{"formula": "reactant complex of the gas-phase protolysis NbH3Cp2 + HCl → NbH2Cp2Cl + H2", "case": "singlet spin state", "xc": "ωB97X-D3(BJ)", "ΔS with respect to the free reactants at 298 K and 1 bar [J/(mol K)]": -127.9, "Hirshfeld charge of the first reactant fragment [e]": 0.07}
{"formula": "second transition state in the aqueous cleavage of the Si-N bond of Si(OH)3-NHSi(OH)3 (a silicon nitride cluster model) by HF with H3PO4", "case": "3 further explicit waters, etchant at 1 mol/L, its parts already together, associative path; at this point: Si-N breaks", "xc": "ωB97M-V/SMD//B3LYP-D4", "bond order (Wiberg) of the Si–N linkage to the departing fragment": 0.22, "IAO charge on the central Si atom [e]": 1.95, "IAO-derived partial atomic charge on the N being displaced [e]": -1.01}